Calculated properties

compound	space group	system	method	work function [eV]	observed
titanium monosulfide(11-20) surface	P-6m2	8.1 Å thick film	PBEsol	3.68	-
strontium hexaboride(311) surface	Pm-3m	3.8 Å thick film	PBEsol+D3	3.71	SrB6 (Pm-3m): work function 2.67 eV (Richardson constant 0.14 A/cm2K2)
PbSi2Ge3(100) surface	I-4m2	8.2 Å thick film	PBE	4.53	-
hcp aluminum(11-20) surface	P63/mmc	10.0 Å thick film	PBEsol	4.11	Al (Fm-3m): work function 4.1 eV (typical value)